Calculated properties

amorphous InGaZnO4, Zn atom (bonded to 4 O; 4.00 Å from the defect) at an O vacancy (charge +2; the missing O was bonded to 1 In, 1 Ga and 2 Zn; nearest metals Zn at 1.9 Å, Ga at 2.1 Å, Zn at 2.5 Å, In at 3.0 Å and Ga at 3.1 Å)
functional: LAK on r2SCAN geometries
remark: such values missed their lab check; a learned potential made the glass
⁶⁷Zn NQCC (C_Q): 13.5 MHz